First-principles data

Formula  Symmetry  System  Functional  Remark  Mean diffusion coefficient of the melt's atoms at the calculated melting point, by ab initio dynamics [10⁻⁵ cm²/s]
Ca5Al2Bi6  Pbam  -  ab initio molecular dynamics (r²SCAN+rVV10, at a learned potential's melting point)  with its light atoms made heavier  1.5
LiTm3In4  Im-3m  temperature: melting, phases: both  ab initio molecular dynamics (r²SCAN, at a learned potential's melting point)  with its light atoms made heavier  0.8
Nb3B2  P4/mbm  temperature: melting, phases: both  ab initio molecular dynamics (r²SCAN, at a learned potential's melting point)  with its light atoms made heavier  2.5